Compound  System  Functional  Remark  log10 of the complex formation constant at 25 °C
solution equilibrium [Ga(H₂O)₆]^3+ + C₆H₈N₃O₂^- <=> [Ga(C₆H₈N₃O₂)(H₂O)₃]^2+ + 3 H₂O with water as the solvent  ligand, in any protonation state: L-histidinate  r2SCAN-D4/SMD//B3LYP-D4 with no outer waters  the same calculation in ωB97M-V/SMD missed its lab check; the method's mean absolute error on like measurements is 10.1 log units  29.5
[Bi(NH₃)₃(H₂O)₅]³⁺ + NH₃ ⇌ [Bi(NH₃)₄(H₂O)₄]³⁺ + H₂O in water  -  LC-ωPBE-D3(BJ)/SMD//B3LYP-D4 with no outer waters  the same calculation in ωB97M-V/SMD missed its lab check; the method's mean absolute error on like measurements is 10.4 log units  4.3
[Cr(C₃H₄N₂)(H₂O)₅]³⁺ + C₃H₄N₂ ⇌ [Cr(C₃H₄N₂)₂(H₂O)₄]³⁺ + H₂O in water  ligand, in any protonation state: pyrazole  r2SCAN-D4/SMD//B3LYP-D4 with no outer waters  the same calculation in ωB97M-V/SMD missed its lab check; the method's mean absolute error on like measurements is 10.1 log units  3.8
aqueous binding of C₃H₂O₄²⁻ to [Ba(H₂O)₉]²⁺ yielding [Ba(C₃H₂O₄)(H₂O)₆] + 3 H₂O  ligand, in any protonation state: malonate  PBE0-D3(BJ)/SMD//B3LYP-D4 with 12 explicit outer waters  the same calculation in ωB97M-V/SMD missed its lab check; the method's mean absolute error on like measurements is 3.3 log units  2.9